| Crystal | Space group | Functional | Result |
|---|---|---|---|
| CSi9 | I-4 | r2SCAN meta-GGA | density 2.491 g/cm³; mean distance to the nearest neighbour 2.134 Å; lattice constant a 8.220 Å; lattice constant c 5.223 Å; mean distance from the C site to its 4 nearest neighbours 1.942 Å |
| ordered AgSbSe0.5S2.5 | Cm | r2SCAN meta-GGA | density 5.118 g/cm³; mean distance to the nearest neighbour 2.420 Å; lattice constant a 13.78 Å; lattice constant b 3.897 Å; lattice constant c 8.443 Å; β of the conventional cell 90.53 ° |